Computed values

Calculations on SrRuZn in P-6m2, hexagonal with vdW-DF yield a density of states within about 0.2 eV of the Fermi level of 0.889 states/eV per atom and a mean Fermi velocity of 3.161 10⁵ m/s.
Calculations on V$_{3}$S$_{2}$ in I4/mmm, tetragonal (at 6 GPa) with DFT-LDA yield a density of states within about 0.2 eV of the Fermi level of 0.660 states/eV per atom.
Calculations on Zr$_{2}$TiVN$_{4}$ in P3m1, trigonal with HISS yield a density of states within about 0.2 eV of the Fermi level of 0.347 states/eV per atom.
With r²SCAN, we obtain for ordered Sr$_{0.5}$Ca$_{0.5}$CuGa in P-3m1, trigonal a density of states within about 0.2 eV of the Fermi level of 0.640 states/eV per atom.
Calculations on ScZn2Sb in I4/mmm with r²SCAN yield a density of states within about 0.2 eV of the Fermi level of 0.548 states/eV per atom, a mean Fermi velocity of 6.220 10⁵ m/s, a Drude plasma energy (mean over directions) of 5.671 eV, a Drude plasma energy (in the basal plane) of 5.535 eV, a Drude plasma energy (along c) of 5.935 eV and a resistivity times mean free path, ρλ (mean over directions) of 10.73 10⁻¹⁶ Ω m².
Calculations on Sc$_{2}$GeTe in P6$_{3}$/mmc, hexagonal with SG4 yield a density of states within about 0.2 eV of the Fermi level of 0.240 states/eV per atom.
Calculations on Ni$_{7}$Al in I4/mmm, tetragonal (+1.5% biaxial strain in the (100) plane) with GGA-PBEsol yield a density of states within about 0.2 eV of the Fermi level of 1.291 states/eV per atom, a spin polarisation near the Fermi level of -67.45 %, a largest spin moment on one atom of 0.481 μB, an energy relative to the unstrained cell of 3.586 meV/atom and a mean in-plane stress, positive in tension of 3.460 GPa.
With GGA-PBEsol, we obtain for La$_{6}$LuScO$_{2}$ in Fm-3m, cubic (-0.5% biaxial strain in the (001) plane) a density of states within about 0.2 eV of the Fermi level of 0.844 states/eV per atom, an energy relative to the unstrained cell of 0.439 meV/atom and a mean in-plane stress, positive in tension of -0.553 GPa.
With r²SCAN+rVV10, we obtain for Nb$_{5}$Ni in Cmmm, orthorhombic (at 5 GPa) a density of states within about 0.2 eV of the Fermi level of 0.905 states/eV per atom.
Calculations on orthorhombic ruthenium diboride with MS2 yield a density of states within about 0.2 eV of the Fermi level of 0.184 states/eV per atom.
With GGA-PBEsol, we obtain for TaNi in P4/nmm, tetragonal (+1.5% biaxial strain in the (001) plane, other dimensions held) a density of states within about 0.2 eV of the Fermi level of 0.566 states/eV per atom, a mean Fermi velocity of 4.326 10⁵ m/s, an energy relative to the unstrained cell of 9.632 meV/atom and a mean in-plane stress, positive in tension of 7.023 GPa.
With r²SCAN, we obtain for YV$_{2}$Sn$_{2}$ in I4/mmm, tetragonal a density of states within about 0.2 eV of the Fermi level of 0.430 states/eV per atom.
Calculations on HfAuCuIn in F-43m, cubic with GGA-PBEsol yield a density of states within about 0.2 eV of the Fermi level of 0.330 states/eV per atom, a mean Fermi velocity of 7.169 10⁵ m/s, a shear modulus (Hill average) of 35.68 GPa, a Young's modulus (Hill average) of 98.82 GPa, an elastic constant C11 of 161.5 GPa and an elastic constant C12 of 133.3 GPa.
With DFT-LDA, we obtain for Sn4S5 in I4/m (+2.4% biaxial strain in the (110) plane) a density of states within about 0.2 eV of the Fermi level of 0.448 states/eV per atom, an energy relative to the unstrained cell of 8.013 meV/atom and a mean in-plane stress, positive in tension of 2.171 GPa.
Calculations on WReS$_{3}$Te in P3m1, trigonal with r²SCAN+rVV10 yield a density of states within about 0.2 eV of the Fermi level of 0.379 states/eV per atom.
With WC, we obtain for ScPt$_{2}$Ni in P4/mmm, tetragonal a density of states within about 0.2 eV of the Fermi level of 0.860 states/eV per atom, a mean Fermi velocity of 2.857 10⁵ m/s, a spin polarisation near the Fermi level of -16.66 % and a largest spin moment on one atom of 0.235 μB.
With PBEsol+SOC, we obtain for Ni$_{2}$In in Fd-3m, cubic a density of states within about 0.2 eV of the Fermi level of 1.301 states/eV per atom.
With HSE, we obtain for TaAu$_{3}$ in Pmmn, orthorhombic a density of states within about 0.2 eV of the Fermi level of 0.242 states/eV per atom.
With WC, we obtain for ScPt$_{2}$Al in P6$_{3}$/mmc, hexagonal a density of states within about 0.2 eV of the Fermi level of 0.609 states/eV per atom.
Calculations on NbPt6Sn in P4/mmm with WC yield a density of states within about 0.2 eV of the Fermi level of 0.662 states/eV per atom.
With HSE, we obtain for HfTa2NbC4 in Pmm2 a density of states within about 0.2 eV of the Fermi level of 0.267 states/eV per atom.
Calculations on Ba$_{2}$Zn$_{3}$ in P-3m1, trigonal with LDA (VWN) yield a density of states within about 0.2 eV of the Fermi level of 0.855 states/eV per atom.
With SCAN, we obtain for NiCu$_{2}$ in P-3m1, trigonal (+2.25% uniaxial strain along [11-20], other dimensions held) a density of states within about 0.2 eV of the Fermi level of 0.585 states/eV per atom and a mean Fermi velocity of 4.890 10⁵ m/s.
Calculations on ScRh$_{2}$NiB in P4/mmm, tetragonal (-1.5% biaxial strain in the (110) plane) with GGA-PBEsol yield a density of states within about 0.2 eV of the Fermi level of 0.060 states/eV per atom, an energy relative to the unstrained cell of 6.448 meV/atom and a mean in-plane stress, positive in tension of -5.440 GPa.
Calculations on ordered In$_{0.5}$Ga$_{0.5}$Te in R-3m, rhombohedral with MS1 yield a density of states within about 0.2 eV of the Fermi level of 0.410 states/eV per atom and a mean Fermi velocity of 9.318 10⁵ m/s.
Calculations on FeRh$_{3}$Al$_{2}$ in P4/mmm, tetragonal (+3% uniaxial strain along [100], other dimensions held) with optPBE-vdW yield a density of states within about 0.2 eV of the Fermi level of 0.584 states/eV per atom, a spin polarisation near the Fermi level of -64.49 %, a largest spin moment on one atom of 3.160 μB, an energy relative to the unstrained cell of 9.371 meV/atom and a uniaxial stress, positive in tension of 7.151 GPa.
Calculations on AgSn$_{2}$ in Fm-3m, cubic (-0.8% biaxial strain in the (111) plane) with r²SCAN (remark: doubtful) yield a density of states within about 0.2 eV of the Fermi level of 0.485 states/eV per atom and a mean Fermi velocity of 10.74 10⁵ m/s.
Calculations on La$_{2}$Rh$_{2}$AlSi in P4mm, tetragonal with HSE yield a density of states within about 0.2 eV of the Fermi level of 0.366 states/eV per atom, a shear modulus (Hill average) of 43.34 GPa, a Young's modulus (Hill average) of 106.8 GPa, an elastic constant C11 of 167.8 GPa, an elastic constant C12 of 62.77 GPa and an elastic constant C13 of 36.35 GPa.
Calculations on SrZn$_{2}$Bi$_{2}$ in P-3m1, trigonal with r²SCAN+SOC yield a density of states within about 0.2 eV of the Fermi level of 0.074 states/eV per atom.
With AM05, we obtain for PdSnTe in F-43m, cubic a density of states within about 0.2 eV of the Fermi level of 0.224 states/eV per atom, a mean Fermi velocity of 4.096 10⁵ m/s, a shear modulus (Hill average) of 24.22 GPa, a Young's modulus (Hill average) of 66.42 GPa, an elastic constant C11 of 131.5 GPa and an elastic constant C12 of 63.12 GPa.
Calculations on RhPdZnAl in P4mm, tetragonal (at 3 GPa) with GGA-PBEsol yield a density of states within about 0.2 eV of the Fermi level of 0.296 states/eV per atom and a mean Fermi velocity of 6.050 10⁵ m/s.
Calculations on Mo$_{2}$IrRh in P4/mmm, tetragonal with HSE yield a density of states within about 0.2 eV of the Fermi level of 0.406 states/eV per atom and a mean Fermi velocity of 8.572 10⁵ m/s.